| Crystal | Symmetry | Method | Result |
|---|---|---|---|
| monoclinic Mg₅ZnS₂Te₄ | Cm | r²SCAN+rVV10 | hole eff. mass (directional harmonic avg.) 0.698 m0; Zn₃STe₂–Mg₃STe₂ mixing energy (Imm2 endmembers as reference) 21.48 meV per atom |
| Ga3Al2AsSb4 | Imm2 | r²SCAN-L | hole eff. mass (directional harmonic avg.) 0.111 m0 |